At the PBEsol level, HfO2 in the orthorhombic Pbcn structure with 6.25% Y on the cation sublattice and 1.56% charge-compensating vacancies on the O sublattice (clamped to the polar phase's (111) plane at +3% biaxial strain, in its own lowest orientation, one quasi-random Hf30Y2O63 cell) (remark: not checked against measurements) shows an energy relative to the polar Pca21 film of 43.1 meV per formula unit. According to LDA, vacancy-compensated Ba-doped HfO2 (monoclinic, P21/c) with 6.25% Ba on cation sites and 3.12% vacancies on O sites (clamped to the polar phase's (001) plane at -2% biaxial strain, in its own lowest orientation, one quasi-random Hf30Ba2O62 cell) (remark: not checked against measurements; the monoclinic phase is strongly distorted) has an energy relative to the polar Pca21 film of 22.6 meV per formula unit. At the PBEsol level, antipolar o-Hf0.5Zr0.5O2 (Pbca) with uncompensated V_O on 1.56% of O sites (clamped to the polar phase's (111) plane at -2% biaxial strain, in its own lowest orientation, one quasi-random Hf16Zr16O63 cell) (remark: not checked against measurements) shows an energy relative to the polar Pca21 film of -20.0 meV per formula unit. According to PBEsol, Sc-doped antipolar orthorhombic Pbca HfO2 with 6.25% Sc on the cation sites and 1.56% charge-compensating O vacancies on the O sites (clamped to the polar phase's (001) plane at -1% biaxial strain, in its own lowest orientation, one quasi-random Hf30Sc2O63 cell) (remark: not checked against measurements) has an energy relative to the polar Pca21 film of -18.0 meV per formula unit. At the r2SCAN+rVV10 level, tetragonal (P42/nmc) Hf0.5Zr0.5O2 with Al on 6.25% of the cation sites and Ta on 6.25% of the cation sites (clamped to the polar phase's (001) plane at 0% biaxial strain, in its own lowest orientation, one quasi-random Hf14Zr14Al2Ta2O64 cell) (remark: this method missed its lab check; the tetragonal cell is distorted, and is tetragonal only on average) shows an energy relative to the polar Pca21 film of 20.1 meV per formula unit. According to HSE06 on r2SCAN+rVV10 geometries, monoclinic (P21/c) Hf0.5Zr0.5O2 with Ba on 3.12% of the cation sites and compensating vacancies on 1.56% of the O sites (clamped to the polar phase's (111) plane at 0% biaxial strain, in its own lowest orientation, one quasi-random Zr16Hf15BaO63 cell) (remark: not checked against measurements; the monoclinic phase is strongly distorted) has an energy relative to the polar Pca21 film of 35.3 meV per formula unit. At the LDA level, t-Hf0.5Zr0.5O2:Zn (P42/nmc) with 3.12% Zn on the cation sublattice and 1.56% charge-compensating V_O on the O sublattice (clamped to the polar phase's (111) plane at -2% biaxial strain, in its own lowest orientation, one quasi-random Zr16Hf15ZnO63 cell) (remark: the same calculation in r2SCAN+rVV10 missed its lab check; the tetragonal cell is distorted, and is tetragonal only on average) shows an energy relative to the polar Pca21 film of 3.6 meV per formula unit. According to HSE06 on r2SCAN+rVV10 geometries, Hf0.5Zr0.5O2 in the tetragonal P42/nmc phase with 12.5% titanium substitution on the cation sublattice (clamped to the polar phase's (111) plane at 0% biaxial strain, in its own lowest orientation, one quasi-random Hf14Zr14Ti4O64 cell) (remark: the same calculation in r2SCAN+rVV10 missed its lab check; the tetragonal cell is distorted, and is tetragonal only on average) has an energy relative to the polar Pca21 film of 13.0 meV per formula unit. According to HSE06 on r2SCAN+rVV10 geometries, polar Pca2₁ Hf0.5Zr0.5O2 containing Mg on 6.25% of cation sites together with compensating O-site vacancies on 3.12% of O sites (clamped to the polar phase's (001) plane at 0% biaxial strain, in its own lowest orientation, one quasi-random Hf15Zr15Mg2O62 cell) (remark: not checked against measurements) has an energy relative to the polar Pca21 film of 0.0 meV per formula unit. According to LDA, vacancy-compensated Ga-doped ZrO2 (monoclinic, P21/c) with 6.25% Ga on cation sites and 1.56% vacancies on O sites (clamped to the polar phase's (111) plane at +1% biaxial strain, in its own lowest orientation, one quasi-random Zr30Ga2O63 cell) (remark: not checked against measurements) has an energy relative to the polar Pca21 film of 33.6 meV per formula unit. At the r2SCAN+rVV10 level, P42/nmc ZrO2 containing 1.56% uncompensated V_O per O site (clamped to the polar phase's (001) plane at +2% biaxial strain, in its own lowest orientation, Zr32O63 cell) (remark: this method missed its lab check; the tetragonal cell is distorted, and is tetragonal only on average) shows an energy relative to the polar Pca21 film of -12.7 meV per formula unit. At the r2SCAN+rVV10 level, vacancy-compensated In-doped ZrO2 (monoclinic, P21/c) with 6.25% In on cation sites and 1.56% vacancies on O sites (clamped to the polar phase's (001) plane at +2% biaxial strain, in its own lowest orientation, one quasi-random Zr30In2O63 cell) (remark: not checked against measurements) shows an energy relative to the polar Pca21 film of -63.3 meV per formula unit. At the r2SCAN+rVV10 level, t-HfO2:In (P42/nmc) with 6.25% In on the cation sublattice and 1.56% charge-compensating V_O on the O sublattice (clamped to the polar phase's (111) plane at 0% biaxial strain, in its own lowest orientation, one quasi-random Hf30In2O63 cell) (remark: this method missed its lab check; the tetragonal cell is distorted, and is tetragonal only on average) shows an energy relative to the polar Pca21 film of 50.4 meV per formula unit. At the LDA level, La-doped antipolar orthorhombic Pbca Hf0.5Zr0.5O2 with 12.5% La on the cation sites and 3.12% charge-compensating O vacancies on the O sites (clamped to the polar phase's (111) plane at 0% biaxial strain, in its own lowest orientation, one quasi-random Hf14Zr14La4O62 cell) (remark: not checked against measurements) shows an energy relative to the polar Pca21 film of -1.1 meV per formula unit. At the HSE06 on r2SCAN+rVV10 geometries level, centrosymmetric orthorhombic (Pbcn) HfO2 with Y dopants on 6.25% and Ta dopants on 6.25% of the metal sites (clamped to the polar phase's (001) plane at 0% biaxial strain, in its own lowest orientation, one quasi-random Hf28Y2Ta2O64 cell) (remark: not checked against measurements) shows an energy relative to the polar Pca21 film of 3.6 meV per formula unit. According to r2SCAN, La-doped antipolar orthorhombic Pbca HfO2 with 6.25% La on the cation sites and 1.56% charge-compensating O vacancies on the O sites (clamped to the polar phase's (001) plane at -1% biaxial strain, in its own lowest orientation, one quasi-random Hf30La2O63 cell) (remark: not checked against measurements) has an energy relative to the polar Pca21 film of -13.3 meV per formula unit. According to PBEsol, t-HfO2:Gd (P42/nmc) with 6.25% Gd on the cation sublattice and 1.56% charge-compensating V_O on the O sublattice (clamped to the polar phase's (001) plane at +2% biaxial strain, in its own lowest orientation, one quasi-random Hf30Gd2O63 cell) (remark: the same calculation in r2SCAN+rVV10 missed its lab check; the tetragonal cell is distorted, and is tetragonal only on average) has an energy relative to the polar Pca21 film of 10.5 meV per formula unit. At the r2SCAN+rVV10 level, polar Pca2₁ ZrO2 containing Ga on 12.5% of cation sites together with compensating O-site vacancies on 3.12% of O sites (clamped to the polar phase's (111) plane at +2% biaxial strain, in its own lowest orientation, one quasi-random Zr28Ga4O62 cell) (remark: not checked against measurements; the polar phase is strongly distorted; the best-oriented polar phase is strongly distorted) shows an energy relative to the polar Pca21 film of -1.6 meV per formula unit. At the PBEsol level, ZrO2 in the antipolar Pbca structure, dual-substituted on the cation sublattice with 6.25% La and 6.25% Ta (clamped to the polar phase's (001) plane at +2% biaxial strain, in its own lowest orientation, one quasi-random Zr28La2Ta2O64 cell) (remark: not checked against measurements) shows an energy relative to the polar Pca21 film of -12.9 meV per formula unit. At the r2SCAN+rVV10 level, Al/Nb co-substituted Pca2₁ HfO2 (Al on 6.25% of cation sites, Nb on 6.25% of cation sites) (clamped to the polar phase's (001) plane at 0% biaxial strain, in its own lowest orientation, one quasi-random Hf28Al2Nb2O64 cell) (remark: not checked against measurements) shows an energy relative to the polar Pca21 film of 0.0 meV per formula unit. At the LDA level, Sr-doped antipolar orthorhombic Pbca ZrO2 with 6.25% Sr on the cation sites and 3.12% charge-compensating O vacancies on the O sites (clamped to the polar phase's (001) plane at +2% biaxial strain, in its own lowest orientation, one quasi-random Zr30Sr2O62 cell) (remark: not checked against measurements) shows an energy relative to the polar Pca21 film of -28.6 meV per formula unit. According to HSE06 on r2SCAN+rVV10 geometries, Gd-doped antipolar orthorhombic Pbca Hf0.5Zr0.5O2 with 12.5% Gd on the cation sites and 3.12% charge-compensating O vacancies on the O sites (clamped to the polar phase's (001) plane at 0% biaxial strain, in its own lowest orientation, one quasi-random Hf14Zr14Gd4O62 cell) (remark: not checked against measurements) has an energy relative to the polar Pca21 film of 1.8 meV per formula unit.